4H(a)-tantalum diselenide (biaxially strained by -1% in the (0001) plane) was studied in r2SCAN+D3(BJ) (remark: without LO-TO splitting), where its top zone-centre optical mode equals 275 cm-1.
V$_{3}$SnC$_{2}$ (space group P6$_{3}$/mmc, No. 194) was studied in PET-MAD-S 1.6 (machine-learned potential), where its polycrystalline shear modulus in the Voigt-Reuss-Hill approximation equals 107.9 GPa, its Young's modulus E in the Hill approximation equals 268.3 GPa, its stiffness matrix element C11 equals 344.8 GPa, its stiffness matrix element C12 equals 113.7 GPa, its stiffness matrix element C13 equals 90.37 GPa and its stiffness matrix element C33 equals 298.2 GPa.
Within WC, ScNiBi (space group F$\bar{4}$3m, No. 216) (in the YNiBi lattice) is found to have a total magnetic moment per atom of 0.00 μ_B/atom.
Within DFT (r2SCAN), Zr3Sc2Zn (space group P4/mmm) is found to have a minimum optical phonon frequency ω$_{min}$ at the Γ point (imaginary modes negative) of 70.34 cm-1.
Within DFT (r2SCAN), CdSc$_{2}$Se$_{4}$ (space group P$\bar{4}$2m, No. 111) is found to have a low-frequency dielectric constant of 9.4.
TaW$_{5}$ (space group Cmmm, No. 65) (at 6 GPa) was studied in DFT (r2SCAN), where its average DOS within approximately ±0.2 eV of the Fermi level equals 0.342 states/eV per atom.
Sr$_{3}$Lu$_{4}$O$_{9}$ (space group R3, No. 146) was studied in hybrid DFT (HSE06), where its calculated direct gap E$_{g}$,dir equals 4.994 eV.
Within DFT (r2SCAN), CaAl$_{2}$As$_{2}$ (space group R$\bar{3}$m, No. 166) is found to have an electron band mass of 0.34 m_e.
KTlS (space group P3m1, No. 156) was studied in DFT (r2SCAN), where its atomic volume equals 32.0 Å3/atom.
AgSiSb (space group R3m, No. 160) was studied in DFT (r2SCAN), where its ρ$_{calc}$ equals 5.009 g/cm^3, its average distance from each atom to its closest neighbor equals 2.469 Å, its a equals 3.952 Å, its cell length c equals 18.95 Å and its average distance from the Sb site to its 4 nearest neighbors equals 2.613 Å.
Within PET-OMAD-S (machine-learned potential), VIr$_{2}$Rh (space group P4/mmm, No. 123) is found to have an atomic volume of 13.5 Å3/atom.
Within DFT-PBEsol, CuZnIn (space group F$\bar{4}$3m, No. 216) (in the PtZnIn lattice) is found to have a room-temperature resistivity of 6.8 μΩ-cm.
Sr$_{2}$CoZnO$_{2}$Se$_{2}$ (space group P3m1, No. 156) ([11$\bar{2}$0] axis strained by -1.5%, remaining dimensions unchanged) was studied in DFT-PBEsol (remark: not the ground state; doubtful: the k-mesh, or the interpolation on it, may be too coarse), where its highest spin moment of any atom equals 2.101 μB.
Within DFT-PBEsol, In$_{5}$PAs$_{3}$Sb (space group Imm2, No. 44) is found to have a minimum optical phonon frequency ω$_{min}$ at the Γ point (imaginary modes negative) of 34.78 cm-1.
Within DFT (r2SCAN), ordered Zn$_{0.5}$Cd$_{0.5}$Te (space group P$\bar{4}$m2, No. 115) (m/n superlattice, m = 4, n = 4) is found to have a calculated energy gap of 1.35 eV.
ZrTiCo2Si2 (space group Imma) was studied in DFT (r2SCAN), where its atomic volume equals 14.1 Å3/atom.